DFT results

Ag2InGaSe2Te2 [C2] (+1% biaxial strain in the (001) plane) was studied in DFT-PBEsol, where its E(ε) − E(0) equals 1.382 meV atom⁻¹ and its ⟨σ$_{∥}$⟩ (tension positive) equals 0.776 GPa.
2H delafossite silver aluminate (+1.12% shear strain between [11-20] and [0001]) was studied in PET-OMat-S (machine-learned potential), where its E(ε) − E(0) equals 0.097 meV atom⁻¹ and its stress in shear equals 0.265 GPa.
Within DFT-r2SCAN, Cl6 Cs1 Pb1 Tl1 [P312, no. 149] (+1% biaxial strain in the (11-20) plane) is found to have an E(ε) − E(0) of 0.194 meV atom⁻¹ and a ⟨σ$_{∥}$⟩ (tension positive) of 0.084 GPa.
Within DFT-PBEsol, anticotunnite lithium oxide (+2.4% biaxial strain in the (001) plane, other dimensions held) is found to have an E(ε) − E(0) of 5.193 meV atom⁻¹ and a ⟨σ$_{∥}$⟩ (tension positive) of 4.328 GPa.
NiAs-type barium oxide [P6$_{3}$/mmc, no. 194] (-1% biaxial strain in the (11-20) plane) was studied in MACE-MPA-0 (machine-learned potential), where its E(ε) − E(0) equals 1.632 meV atom⁻¹ and its ⟨σ$_{∥}$⟩ (tension positive) equals -1.210 GPa.
Within r²SCAN-L, S2 Te1 Zn3 [I-4m2, no. 119] (-0.5% uniaxial strain along [001]) is found to have an E(ε) − E(0) of 0.307 meV atom⁻¹ and a uniaxial normal stress (compression negative) of -0.227 GPa.
Within LAK, alpha-AgGaO2 [R-3m] (-3% biaxial strain in the (0001) plane) is found to have an E(ε) − E(0) of 24.23 meV atom⁻¹ and a ⟨σ$_{∥}$⟩ (tension positive) of -10.62 GPa.
Within DFT-PBEsol, tetragonal strontium molybdate (+0.75% biaxial strain in the (001) plane) is found to have an E(ε) − E(0) of 0.691 meV atom⁻¹ and a ⟨σ$_{∥}$⟩ (tension positive) of 1.013 GPa.